1. In7SnSb6As2 in Fmm2, close pair: PBE shortest distance between the two Sn atoms 4.635 Å
2. Al7SnTe2Se2S4 in Cm, far pair: PBE+D3(BJ) shortest distance between the two Sn atoms 4.331 Å